Compound & Space group & Theory & Shear modulus of elasticity [GPa] & Modulus of elasticity [GPa] & Lateral contraction ratio ν & Calculated density [g/cm^3] & B [GPa] & Universal anisotropy index A^U & experiment \\
\hline
Zr$_2$CoAl$_8$ & P4/mmm, No. 123 & DFT (r2SCAN) & 82.5 & 200 & 0.21 & 4.22 & 117 & 0.02 & - \\
ZrGeTeSe3 & Cmc21 & r2SCAN+rVV10 & 17.4 & 43.1 & 0.24 & 5.42 & 22.8 & 1.9 & - \\
La$_2$BC & C2/m, No. 12 & r2SCAN+rVV10 & 16.4 & 43.1 & 0.31 & 5.26 & 36.4 & 6.8 & - \\
γ-molybdenum monocarbide & P$\bar{6}$m2, No. 187 & DFT (r2SCAN) & 254 & 618 & 0.22 & 8.67 & 362 & 0.16 & density = 8.65 g/cm³ (γ, hexagonal); MoC (hexagonal): Poisson's ratio = 0.204 \\